Simulation summary

Ca2Cu(Te2O4F2)(TeO3)2 (P-1) by r²SCAN+U => formation energy from the elements -1.87 eV per atom
YPd3Ge2 (C2/m) by r²SCAN => formation energy from the elements -0.81 eV per atom
MgIr2Sn (P4/mmm) by r²SCAN => formation energy from the elements -0.28 eV per atom
CrRh4CuIn2 (P4/mmm) by r²SCAN => formation energy from the elements -0.29 eV per atom